Task: estimate the r2SCAN result for Si on the Hf site (Si_Hf) in monoclinic HfO2 (P21/c, no. 14) (q = 0) (remark: such values missed their lab check, which had only other elements).
Answer: initial-state Hf 4f binding-energy shift from the perfect crystal (one atom 3.0 Å from the defect's centre) 0.30 eV, initial-state Hf 4f binding-energy shift from the perfect crystal (one atom 3.4 Å from the defect's centre) -0.12 eV, initial-state Hf 4f binding-energy shift from the perfect crystal (one atom 3.5 Å from the defect's centre) 0.16 eV, initial-state Hf 4f binding-energy shift from the perfect crystal (one atom 3.6 Å from the defect's centre, the lower in value of 2 sorts there) 0.10 eV, initial-state Hf 4f binding-energy shift from the perfect crystal (one atom 3.6 Å from the defect's centre, the higher in value of 2 sorts there) 0.30 eV and initial-state Hf 4f binding-energy shift from the perfect crystal (one atom 3.8 Å from the defect's centre) -0.36 eV

Task: estimate the PBEsol result for Na on the Zn site (Na_Zn) in Ga1 In1 O4 Zn1 (R3m, no. 160) (ordered structure, -1 charge state) (remark: its small supercell probably lowers the symmetry).
Answer: distance from Na to O (the nearest O) 2.14 Å, stretching force constant between Na and O (the nearest O) 4.1 eV/Å², distance from Na to O (the 2nd to 4th nearest O) 2.19 Å, stretching force constant between Na and O (the 2nd to 4th nearest O) 3.3 eV/Å², distance from Na to O (the 5th nearest O) 2.44 Å and stretching force constant between Na and O (the 5th nearest O) 0.3 eV/Å²

Q: What does PBEsol ΔSCF on r2SCAN+rVV10 geometries give for a Si atom (bonded to 2 O and 2 C; one of 4 alike) of gaseous octamethylcyclotetrasiloxane (OMCTS) (isolated gas-phase molecule)?
A: The core-level Si 2p3/2 binding energy (from the vacuum level, calibrated to one measured line) is 106.79 eV and the core-level Si 2p3/2 binding-energy shift (relative to Si bonded to 4 H in gaseous SiH4) is -0.31 eV.

Q: What does r2SCAN give for Al substituting for Si at the coincidence interface of tetragonal MoSi2(110) with Ti-terminated TiN(111) (one solute atom per 0.71 nm², matched at 4:9 surface cells, rotated by 0.1°, TiN strained by 0.9% and 0.6%) (remark: not checked against measurements; an idealized interface, with no sites tried inside the TiN; the conductor would break within itself first)?
A: The free-surface segregation energy from a substitutional site in bulk MoSi2 (negative if bound) (solute on the MoSi2 fracture surface) is -0.32 eV.

Q: What does rev-vdW-DF2 on r2SCAN+rVV10 geometries give for single Co atom on freestanding monolayer h-BN with a divacancy (remark: not checked against measurements; leaving the opening costs more)?
A: The barrier to pass through the sheet from where it lands is 0.24 eV.

Q: What does r2SCAN+rVV10 give for the etch step *GaF2 + HCl(g) → *GaF2-Cl + H (on 1 F) (HCl splitting its H-Cl bond) on fluorinated β-Ga2O3(010), with 2.9 terminal F and 8.7 bridging F per nm² (at a site with one Ga that starts bonded to F at 1.75, F at 1.99, O at 1.87, O at 1.87 and O at 2.05 Å, 1.37 nm² cell) (remark: the path only exchanges a proton, and ends with the molecule whole; the surface is metastable, as it has a lower form; charges from the smooth valence density)?
A: The total Bader charge of the atoms that came from the gas (at the transition state) is 0.05 e and the total Bader charge of the atoms that came from the gas (with the products adsorbed) is 0.19 e.

Task: estimate the r2SCAN+rVV10 result for Sb 3-mer on monolayer hexagonal BN (lowest-energy structure lying parallel to the surface).
Answer: shortest Sb-Sb distance within the cluster 2.70 Å, shortest distance to a surface N atom 3.49 Å, net Bader charge on the cluster 0.04 e, net Hirshfeld spin moment on the cluster 0.9 μB and adhesion energy against the free cluster frozen in this shape (positive if bound) 0.48 eV

Q: What does optB88-vdW on rev-vdW-DF2 geometries give for an ordered monolayer of the thiol C6H5F9S (R-SH → RS* + H*, R = 1H,1H,2H,2H-perfluorohexyl, H* on a surface anion) on α-Al2O3 (surface orientation (0001), no adsorbates) (3.41 molecules/nm², 2 per cell) (remark: this kind of calculation missed its lab check; such changes were mostly too negative)?
A: The change in work function on coating (the step in the vacuum level, with no band bending) is 1.14 eV.

Task: estimate the ωB97M-V/C-PCM//B3LYP-D4 result for the aqueous cleavage of the Ge-S bond of GeH2(OH)-SGeH3 (a cluster model of GeS2) by HF (3 further explicit waters, etchant at 1 mol/L, an alternative to the lowest path found, associative path) (remark: this method missed its lab check).
Answer: Gibbs energy barrier at 25 °C (largest rise from the reactants or any minimum reached first) 72.7 kJ/mol

Task: estimate the RPBE//r2SCAN+rVV10 result for the ligand transfer O* + SF4 → O-SF3* + F*, which hands F to a top Sn atom (originally bonded to 5 O) on uncovered (110) surface of SnO2 in the rutile structure (1.29 nm² surface cell) (remark: not checked against measurements; sensitive to the slab's thickness).
Answer: reaction energy (from the separated reactants to the product) -0.91 eV

Task: estimate the PBEsol result for the [1-10]-oriented step edge on the (110) face of Cu (Fm-3m, no. 225) (stepped (9 9 -1) face without reconstruction, monolayer steps, 16.1 Å terrace width, mean of the 7-coordinate Cu atoms counting bonds up to 3.03 Å).
Answer: outward displacement from the bulk site (normal to the vicinal surface) -0.10 Å, mean change in its bond lengths from the bulk -1.8 % and centre of its occupied d states (relative to the Fermi level) -2.39 eV

Q: What does scalar-relativistic r2SCAN give for the K + Br system (two neutral atoms in free space) (lowest electronic state found, classical scattering, repulsive part of the potential, Br projectile on a stationary K target, lab-frame energy) (remark: not checked against measurements)?
A: The nuclear stopping cross section (at 304 eV) is 568 eV Å², the nuclear stopping cross section (at 913 eV) is 983 eV Å², the nuclear stopping cross section (at 3044 eV) is 1570 eV Å² and the nuclear stopping cross section (at 9131 eV) is 2280 eV Å².

Q: What does PBE0-D3(BJ) give for the gas-phase reaction MoCl4(NCMe)2 + NH3 → MoCl3(NH2)(NCMe)2 + HCl (NCMe: acetonitrile) (remark: not checked against measurements)?
A: The reaction enthalpy at 298 K is 44.7 kJ/mol and the reaction entropy at 298 K and 1 bar is 13 J/(mol K).

Q: What does LAK on r2SCAN geometries give for an O atom (bonded to 3 Ga at 1.83 to 1.98 Å) in amorphous In-Ga oxide (In:Ga = 1:5) (defect-free, quenched sample 1) (remark: such values missed their lab check; a learned potential made the glass)?
A: The quadrupole coupling C_Q of ¹⁷O is 6.05 MHz.

Task: estimate the transition-state theory on r2SCAN+rVV10 result for the reaction Si-H + CH3OH → Si-OCH3 + H2 of one molecule with one Si-H bond in hydrogenated amorphous silicon carbon nitride (SiCN:H) with 39 at.% H (model composition Si36N22C28H54) (for cleavage of one typical Si–H bond of length 1.49 Å, Si center bound to 1 H, 2 N and 1 C, departing H bound to 1 Si) (remark: not checked against measurements; the glass is a bond-switching model; may be several orders of magnitude too high; no tunnelling or back reaction).
Answer: log10 of the rate constant in s⁻¹ (once the molecule is beside the bond, 25 °C) -19.0 and log10 of the rate per bond in s⁻¹ (in equilibrium with the gas at 1 bar, 25 °C) -19.2

Q: What does r2SCAN+rVV10 give for the etch step (*Ge)GeF3 + HCl(g) → *GeH + GeClF3(g) (HCl breaking the last Ge-Ge back bond; once the site has reacted with 2 HF) on hydrogen-passivated Ge(100)-2×1 surface with one hydrogen atom on each dimer atom (1.28 nm² surface cell) (remark: this method missed its lab check on barriers; other bonds change too)?
A: The activation barrier (from the adsorbed state) is 1.66 eV and the transition-state energy (relative to the separated reactants) is 1.36 eV.

Q: What does r2SCAN + SOC + Boltzmann transport with a constant relaxation time give for Mg1 Zr2 (R-3m, no. 166) (cell and coordinates from the r²SCAN meta-GGA) (remark: the same calculation in r2SCAN missed its lab check on Hall coefficients for a constant mean free path; the mean Hall coefficient's sign depends on the scattering that is assumed; so anisotropic that a polycrystal's value can lie far from the mean)?
A: The ordinary weak-field Hall coefficient at 295 K (negative if electron-like) (field along a) is -6.96 ×10⁻¹⁰ m³/C, the ordinary weak-field Hall coefficient at 295 K (negative if electron-like) (field along c) is -5.47 ×10⁻¹⁰ m³/C and the ordinary weak-field Hall coefficient at 295 K (negative if electron-like) (averaged over directions) is -6.47 ×10⁻¹⁰ m³/C.

Task: estimate the rev-vdW-DF2 result for a parallel bilayer of GaSe in AbbA AbbA stacking (sites lettered from the bottom, anions in capitals) (remark: not checked against measurements; sensitive to the choice of valence shells).
Answer: energy relative to AbbA BccB stacking 67.55 meV per unit cell and interlayer spacing between the facing atomic planes 3.874 Å

Task: estimate the PBE0-D3(BJ)//ωB97X-D3(BJ) result for the gas-phase dissociative electron attachment e⁻ + RhCp(CO)(SMe2) → RhCp(CO)⁻ + Me2S (remark: not checked against measurements).
Answer: thermochemical threshold energy at 0 K 0.30 eV

Task: estimate the r2SCAN with semicore states result for a Zn atom (bonded to 5 O at 2.00 to 2.19 Å) in amorphous ternary oxide containing indium and zinc in a mole ratio of 1 to 5 (defect-free, melt-quenched sample 2) (remark: such values missed their lab check; a learned potential made the glass).
Answer: quadrupole coupling C_Q of ⁶⁷Zn -9.7 MHz

Q: What does rev-vdW-DF2 give for RuO2* dissociation to RuO* + O* at the (10-11) surface of ruthenium (remark: this method missed its lab check)?
A: The activation barrier from the adsorbed reactant is 0.71 eV and the energy of the transition state relative to the gas-phase reactant is -5.55 eV.

Q: What does HSE06 on r2SCAN geometries give for an O atom (bonded to 3 Ga; 3.68 Å from the defect) at an O vacancy holding one H (charge -1; as H on metal; the missing O was bonded to 1 In, 2 Ga and 1 Zn; nearest metals Ga at 1.8 Å, In at 2.0 Å, In at 2.2 Å, Zn at 2.5 Å and In at 3.2 Å) in amorphous In-Ga-Zn oxide (In:Ga:Zn = 1:2:1) (remark: such values missed their lab check; a learned potential made the glass; the structure isn't a minimum in HSE06; metals trap two of the electrons, and in HSE06 such forms are almost never as stable as charge +1)?
A: The quadrupole coupling C_Q of ¹⁷O is 5.60 MHz.

Task: estimate the PBEsol ΔSCF on r2SCAN+rVV10 geometries result for a Zn atom (in C2H5Zn; bonded to C, and to O of the surface) of the adsorbed product of the step O-SiMe3* + ZnEt2 → O-ZnEt* + SiMe3Et (earlier: SiMe3(NMe2) binds at O-H and loses NMe2 as HNMe2) on SiO2(101) (α-cristobalite, single SiOH: 4.9 nm⁻²) (adsorption density 0.61 nm⁻²) (remark: not checked against measurements; the product may have lower forms).
Answer: core-level Zn 2p3/2 binding-energy shift (relative to Zn bonded to 2 C in gaseous ZnEt2) -0.32 eV

Task: estimate the r2SCAN+rVV10//rev-vdW-DF2 result for the CHCC* fragmentation step giving CH* + C2* on an Mo(321) slab (remark: not checked against measurements).
Answer: reaction energy (each species adsorbed separately) -0.28 eV

Q: What does RPBE on r2SCAN geometries give for Co on Si's site in NiSi (Pnma) (rich limits set by the pure elements or spontaneous vacancies, ignoring other compounds) (remark: not checked against measurements)?
A: The solution energy (Ni-rich, Co from bulk Co) is 0.69 eV and the solution energy (Si-rich, Co from bulk Co) is 1.61 eV.

Q: What does LDA give for AlN:Ca,Ta (33.3 and 16.7 cat%, respectively), layered hexagonal structure with the layers fixed flat (fully relaxed, single Al24Ca16Ta8N48 SQS) (remark: not checked against measurements)?
A: The energy relative to the wurtzite phase is 39.3 meV per formula unit.

Task: estimate the r2SCAN ΔSCF on r2SCAN+rVV10 geometries result for an Al atom (bonded to 3 C, and to N of the surface) of intact adsorbed AlMe3 on clean β-Si3N4(0001) surface (adsorption density 0.67 nm⁻²) (remark: not checked against measurements; the surface is metastable, as it has a lower form; at best metastable, as a reacted form is lower).
Answer: core-level Al 2p3/2 binding-energy shift (relative to Al bonded to 3 C in gaseous AlMe3) 1.70 eV, initial-state part of the Al 2p3/2 shift (relative to Al bonded to 3 C in gaseous AlMe3) 3.39 eV and final-state (screening) part of the Al 2p3/2 shift (relative to Al bonded to 3 C in gaseous AlMe3) -1.69 eV

Task: estimate the HSE06 result for interstitial Mg in cubic Y2O3 (Ia-3) (remark: a lower state may be missing; this method missed its lab check on levels).
Answer: zero phonon line (hole capture at charge +1) 4.75 eV, relaxation energy (hole capture at charge +1) 1.25 eV, mean phonon energy (hole capture at charge +1) 50 meV, lower bound on the Huang Rhys factor (hole capture at charge +1) 24.8, classical barrier to nonradiative capture (hole capture at charge +1) 2.45 eV and emission peak if radiative (hole capture at charge +1) 3.50 eV

Task: estimate the HISS result for vacant O site near the boundary between non-crystalline HfO2 and non-crystalline In3GaZn2O8 (a-In3GaZn2O8 side of interface 1, d = 1.2 Å) (remark: one site in one model; one charge is only metastable; the glass itself may hold the carrier; the defect moves or rebonds away from this site; a lower structure may be missing; the same calculation in HSE06 missed its lab check).
Answer: transition level above valence band of amorphous In3GaZn2O8 (+2/+1) 3.54 eV

Q: What does HSE06//r2SCAN+rVV10 give for initially bare anatase TiO2(101), after replacing 1.7 O per nm² by S (1.16 nm² surface cell)?
A: The highest occupied level of the slab's upper half (relative to vacuum) is -7.24 eV and the lowest unoccupied level of the slab's upper half (relative to vacuum) is -4.91 eV.

Q: What does r2SCAN+rVV10 give for a shorted capacitor of wurtzite Al0.67Sc0.33N (0001) between Ir-ended IrAl(001) electrodes (8 cation planes thick, ordered alloy with zigzag chains of the rarer cation, CsCl-type IrAl strained to fit the film, abrupt single-domain model, planes counted from the interface that the polarization points away from) (remark: not checked against measurements; the electrode is strained by up to 5.7%)?
A: The mean cation Bader charge in cation plane 7 is 2.22 e and the mean cation Bader charge in cation plane 8 is 2.16 e.

Q: What does PBE0-D3(BJ) give for the gas-phase reaction CH3C(CH2)NH2 → CH3C(CH2)NH + H?
A: The reaction enthalpy at 298 K is 362.7 kJ/mol and the reaction entropy at 298 K and 1 bar is 115 J/(mol K).